According to DFT-PBEsol, TiTaCoAl in Pmmm (remark: doubtful: it includes the strain energy of another functional's geometry) has an E_form of -0.2 eV atom⁻¹. According to DFT-r2SCAN, Li8MnO6 in R-3 (pressure: 2.5 GPa) has a largest local spin magnetic moment μ_spin of 2.847 μB.